Calculated properties

Formula & Space group & Case & Theory & Theoretical smallest direct gap [eV] & Energy relative to the unstrained cell [meV/atom] & Mean in-plane stress, positive in tension [GPa] \\
\hline
orthorhombic RbNbSe$_{3}$ & Cmc2$_{1}$ & +2% biaxial strain in the (001) plane, other dimensions held & HSE06 hybrid DFT & 0.592 & 2.340 & 0.584 \\